r2SCAN+rVV10 predicts that a surface Mo atom (bonded to 10 Mo, and to F of the adsorbate; 0.1 Å above the adsorbate-free surface's top heavy atom) beside intact adsorbed CH3F on bare Mo(110) (coverage 0.89 per nm²) has a minimum Mo–Mo bond length of 2.70 angstrom, a Mo-Mo bond length (max) of 3.16 angstrom and a length of the Mo-F bond to the adsorbed species of 2.37 angstrom.